Computed values

Au5In2Ge2 in C2/m | DFT (r2SCAN) | electron occupation of the 4s subshell per germanium atom 1.7 | occupied Ge 4s band centre relative to EF -8.51 eV | electron occupation of the 4p subshell per germanium atom 2.7 | occupied Ge 4p band centre relative to EF -3.73 eV
KPuO2(NO3)3 in C2/c | r²SCAN+U | zz component of the K electric-field-gradient tensor in its principal axis system -1.04 ×10²¹ V/m² | K quadrupolar asymmetry parameter ηQ 0.28 | abs(CQ) for K 1.52 MHz | highest K NQR frequency 0.771 MHz
Sb10 Sr11 in I4/mmm | r²SCAN+rVV10 | D_calc 5.08 g/cm³
KHg2AlBr4 in P1 | r²SCAN+rVV10 | electron occupation of the 3p subshell per potassium atom 6.0 | DOS-weighted average of E − E_VBM over occupied K 3p states -14.09 eV | electron occupation of the 5d subshell per mercury atom 10 | DOS-weighted average of E − E_VBM over occupied Hg 5d states -5.43 eV | electron occupation of the 3p subshell per aluminum atom 1.6 | electron occupation of the 4p subshell per bromine atom 5.5
dirubidium manganese tetrachloride in I4/mmm | hybrid DFT (HSE06) | highest Mn on-site moment magnitude within atom-centered spheres 4.46 μB; vs observed: ordered moment 4.4 μB (tetragonal, for Mn, 4.2 K)
Zn2In2Se5 in R3m | r²SCAN+rVV10 | density of states effective mass for electrons 0.075 m_0 | conduction band effective density of states Nc at 300 K 5.2e+17 cm⁻³ | gap to the next-higher conduction band 0.92 eV | effective mass of a hole (m*h) 0.80 m_0 | mdh* 2.0 m_0 | Nv at 300 K 6.8e+19 cm⁻³
As1 S2 Sb2 in C2/m | r²SCAN+rVV10 | ∂Eg/∂p -102 meV/GPa | calculated volumetric deformation potential of the energy gap 3.18 eV | calculated direct band gap deformation potential ∂Eg,dir/∂ln V 2.97 eV | bulk modulus B 31.1 GPa
Al1 Ca2 Ni3 P4 in P-4m2 | DFT (r2SCAN) | real part ε1 of the complex permittivity for 633 nm light 6.5 | ε″(633 nm) 10